Simulation summary

* ordered W0.4Mo0.6(110) surface (I4/mmm, #139), 8.9 Å thick film: MVS work function φ 4.8 eV
* VW3CN3(11-20) surface (P3m1, #156), 4.3 Å thick film: GGA-PBEsol work function φ 4.4 eV
* HfZrCoSi2(010) surface (C2/m, #12), 7.7 Å thick film: GGA-PBEsol work function φ 4.3 eV
* stannite Cu2HgGeS4(100) surface (I-42m, #121), 8.2 Å thick film: r²SCAN work function φ 5.9 eV
* Pd5Au(010) surface (C2/m, #12), 16.6 Å thick film: GGA-PBEsol work function φ 4.9 eV
* Y2Sb, (001) film, about 8 Å thick, with Lu for the outermost Y: PBEsol+SOC work function φ 2.9 eV
* YAu2In(11-20) surface (P63/mmc, #194), 9.4 Å thick film: SOGGA work function φ 4.1 eV
* LiMoOsAl(110) surface (F-43m, #216), 8.5 Å thick film: GGA-PBEsol work function φ 4.1 eV
* YAgCu (I4mm), (110) surface, 12.5 Å film: DFT-LDA work function φ 3.7 eV
* Nb2Se, W substitutional on Nb (W_Nb) (13-fold site) in a sheet, 1/16 substitution: GGA-PBEsol work function φ 4.0 eV
* GeBiSbTe4, Pb substituting for Bi in a sheet, 1 in 4: r²SCAN (remark: doubtful: the k-mesh, or the interpolation on it, may be too coarse) work function φ 5.3 eV
* LaZn4 (Cmcm), (100) surface, 12.5 Å film: GGA-PBEsol work function φ 3.8 eV
* V3W3Mo2(100) surface (Immm, #71), 6.1 Å thick film: r2SCAN+rVV10+SOC work function φ 4.1 eV
* Ca4Zn3In(100) surface (I4/mmm, #139), 5.2 Å thick film: r2SCAN+D3(BJ)-ATM work function φ 3.0 eV
* TiAlN(100) surface (I-4m2, #119), 8.3 Å thick film: HSEsol work function φ 3.4 eV
* Pt2ZnGe2 (P-3m1), (10-10) surface, 11.2 Å film: DFT-LDA work function φ 5.1 eV
* MgRh5Zn4 (P4/mmm), (110) surface, 4.2 Å film: BLYP work function φ 4.0 eV
* Rh3Co7(110) surface (Amm2, #38), 5.8 Å thick film: r²SCAN work function φ 4.5 eV
* TaV5W4(101) surface (P4/mmm, #123), 9.0 Å thick film: r²SCAN work function φ 3.9 eV
* ScIr2Ga4(0001) surface (R-3m, #166), 13.8 Å thick film: r²SCAN work function φ 4.2 eV
* Mg3Au2Ag2 (R-3m), (10-11) surface, 11.7 Å film: GGA-PBEsol work function φ 3.7 eV
* MgGa2SiAs4(100) surface (I-42m, #121), 8.7 Å thick film: HSE work function φ 4.1 eV
* Sc2W2C3(110) surface (C2/m, #12), 9.1 Å thick film: WC work function φ 2.9 eV
* NiZn2Al6(10-10) surface (P-62m, #189), 17.9 Å thick film: HSE (remark: doubtful) work function φ 4.5 eV